formula  symmetry  system  method  remark  V/N [A^3/atom]
Hg3BeS4  P-43m  -  r2SCAN  -  22
Pb4H6Cl10Si4  P-1  under 3 GPa pressure  r2SCAN+D3(BJ)  -  21
MnAsSiO  Pmma  -  PET-OMat-S (machine-learned potential)  not the ground state; doubtful: it relaxed to a cell whose proportions differ from the given one's by over 8%  16
Sn2Cu5In  Pmm2  -  PBEsol  -  16
ZnNiC4N4  P42/mcm  under 3 GPa pressure  PBEsol  -  16
Au3W  Pmmn  -  HSE12  -  17
BiIn2Sb  P21/m  (100)-plane biaxial strain: -0.75%  r2SCAN  doubtful: it relaxed to a cell whose proportions differ from the given one's by over 8%  31
MoTiS4  P-6m2  (0001)-plane biaxial strain: -1%  r2SCAN+D3(BJ)  -  18